Computed values

[r2SCAN on HSE06 geometries] monoclinic ZrO2 (P2_1/c, #14), vacancy–niobium complex (V_O–Nb_Zr), charge -2, spin 1/2, on the O site with 4 Zr at a mean 2.21 Å, about C1 symmetry, nucleus: Zr with 6 O at 2.08 to 2.26 Å, 3.2 Å from the atom with the most spin: local spin population from Voronoi analysis = -0.001 electrons
[DD-PBE0 on HSE06 geometries] monoclinic HfO2 (P2_1/c, #14), tantalum–carbon complex (Ta_Hf–C_O), charge -2, spin 1/2, on the O site with 4 Hf at a mean 2.20 Å, about C1 symmetry, nucleus: Hf with 7 O at 2.05 to 2.27 Å, 3.4 Å from the atom with the most spin: local spin population from Voronoi analysis = 0.009 electrons
[DD-PBE0 on HSE06 geometries] 4H-SiC (P6_3mc, #186), fluorine–chlorine complex (F_i–Cl_C), 4H polytype, charge -1, spin 1/2, on the hexagonal site of C, about C1 symmetry, nucleus: Si with 4 C at 1.85 to 1.88 Å, 2.65 Å from the atom with the most spin: local spin population from Voronoi analysis = 0.049 electrons
[r2SCAN on HSE06 geometries] Si-I, gallium–gold complex (Ga_Si–Au_Si), charge 0, spin 1, about C3v symmetry, nucleus: Si with 4 Si at 2.35 to 2.36 Å, 7.72 Å from the atom with the most spin, mean of 6 alike (remark: the ground state is unsure): local spin population from Voronoi analysis = 0.014 electrons